DFT results

compound & space group & case & functional & remark & isotropic component of the tin-119 hyperfine tensor [MHz] & ¹¹⁹Sn dipolar hyperfine coupling T (A∥ = a_iso + 2T) [MHz] \\
\hline
rutile tin dioxide & P4₂/mnm & Co_Sn defect, charge 0, spin 1/2, about D2h symmetry, nucleus: Sn with 6 O at 2.06 to 2.07 Å, 5.74 Å from the atom with the most spin, mean of 8 alike & PBEsol on HSE06 geometries & the isotropic part lacks core polarization & -0.09 & -0.11 \\